Calculated properties

In5AgCu [I4mm]
functional: r2SCAN
lowest optical phonon at the zone centre (negative if imaginary): -32.51 cm⁻¹